First-principles data

Compound & Symmetry & System & Method & net spin moment [μ_B/atom] \\
\hline
Hf1 O8 Ti2 V1 & Cm, #8 & +3% (001) biaxial strain & DFT (PBE) & 0.1 \\